First-principles data

When ordered Cd0.25Zn0.75O (Pm, #6) ((001)-plane biaxial strain: +1.5%) is calculated with PBE, the strain energy is 2.743 meV/atom and the direction-averaged in-plane stress σip (positive for tension) is 2.292 GPa.
We ran PBE+D3 on C1 Ge2 O2 (I-4m2, #119) ((001) biaxial strain, ε∥ = +1%, ε⊥ = 0) and found that its strain energy is 2.368 meV/atom and its direction-averaged in-plane stress σip (positive for tension) is 3.015 GPa.